| Formula | Space group | Theory | Result |
|---|---|---|---|
| Ca₃MgSn₃ | No. 12 | r2SCAN+rVV10 | heat of formation -0.69 eV atom⁻¹ |
| bismuth diselenide | No. 12 | vdW-DF-cx | theoretical density 7.57 g/cm³; E_hull (compound itself excluded from the hull) 19 meV/atom |